We ran BEEF-vdW on orthorhombic B₅N₃As₂ [Amm2] (remark: doubtful: it includes the strain energy of another functional's geometry) and found that its ΔH_f is -0.23 eV per atom. We ran PET-OMAD-S (machine-learned potential) on orthorhombic B₃NP₂ [Imm2] and found that its Debye characteristic temperature from elastic data is 1125 K. We ran DFT (LDA) on rhombohedral YInS₃ [R3c] and found that its mean atomic volume is 22.8 Å3/atom. We ran DFT-HSE06 on stannite Ag₂CdGeSe₄ (remark: doubtful: it includes the strain energy of another functional's geometry) and found that its ΔH_f is -0.41 eV per atom.